Calculated properties

r2SCAN with spin–orbit coupling run on BaFMgP (P4/nmm, #129), CB electrons finished: thermopower at 300 K for a doping level of 1e+18 cm⁻³ = -415 uV/K, thermopower at 300 K for a doping level of 1e+19 cm⁻³ = -224 uV/K, thermopower at 300 K for a doping level of 1e+20 cm⁻³ = -78 uV/K, thermopower at 300 K for a doping level of 1e+21 cm⁻³ = -21 uV/K
r2SCAN with spin–orbit coupling run on P2Pd3S2Se6 (P-3m1, #164), free holes (remark: The undoped crystal's own electrons and holes change the coefficient by 10 μV/K or more up to 10¹⁸ per cm³ at 900 K, and the second set's often at heavier doping and lower temperature too. Those values hang on the gap, and on giving electrons and holes the same relaxation time. r2SCAN usually makes a gap too narrow. HSE06 gives these bands a gap of 2.07 eV) finished: thermopower at 900 K for a doping level of 1e+18 cm⁻³ = 720 uV/K, thermopower at 900 K for a doping level of 1e+19 cm⁻³ = 550 uV/K, thermopower at 900 K for a doping level of 1e+20 cm⁻³ = 354 uV/K, thermopower at 900 K for a doping level of 1e+21 cm⁻³ = 170 uV/K
DFT-HSE06 run on trigonal thulium trihydride, free holes finished: thermopower at 600 K for a doping level of 1e+18 cm⁻³ = 44 uV/K, thermopower at 600 K for a doping level of 1e+19 cm⁻³ = 166 uV/K, thermopower at 600 K for a doping level of 1e+20 cm⁻³ = 89 uV/K
DFT-r2SCAN run on CsIn5S8 (C2/m, #12), at a temperature of 300 K finished: frequency at 50% cumulative lattice thermal conductivity = 51 1/cm, frequency at 90% cumulative lattice thermal conductivity = 199 1/cm
r2SCAN+U run on CaTi2O4 (Cmcm), at 600 K finished: third- to second-order force ratio F_3/F_2 in percent at classical thermal displacements = 21, Γ_4ph as a percentage of Γ_total for heat-carrying phonons = 14, percentage of κ_lat carried by phonon coherences = 12
r2SCAN+U and HSE06 run on O24P6V3W (P1, #1) finished: k²_max (thickness-shear mode) = 1.4 %, largest effective transverse piezoelectric coefficient of a clamped film = 0.46 C m⁻², highest figure of merit for piezoelectric energy harvesting = 2.0 GPa
DFT-r2SCAN run on IrO6ScSr (P312, #149) finished: average phonon wavenumber = 339 1/cm, Θ_D from the first moment of the phonon DOS = 650 K, largest gap in the vibrational density of states (VDOS) = 52 1/cm, vibrational zero-point energy = 63.0 meV atom⁻¹, heat capacity per unit mass at constant volume and 298 K = 0.415 J g⁻¹ K⁻¹
DFT-r2SCAN run on Gd4Ga2O9 (P21/c), at 600 K finished: ω at 50% κ_ph accumulation (100 nm grains) = 41 1/cm, ω at 90% κ_ph accumulation (100 nm grains) = 121 1/cm